Computed values

formula & space group & theory & calculated E$_{gap}$ [eV] \\
\hline
LiGaSi$_{2}$ & #44 & r2SCAN & 0.31 \\